Computed values

When Sn2NiLa3 [Pnma] is calculated with DFT (r2SCAN), the Vzz at the Ni nucleus is 6.72 ×10²¹ V/m², the (Vxx − Vyy)/Vzz at the Ni site is 0.48, the Ni NQCC (absolute value) is 26.3 MHz and the Ni NQR frequency ν_NQR (highest line) is 13.7 MHz.